DFT results

A-La₂O₃, Zr-N pair (Zr_La–N_O), charge state 0, on a 4-coordinated O site, C_3v site symmetry by r²SCAN => length of the defect's N-Zr bond 1.970 Å, net spin magnetic moment 0 μ_B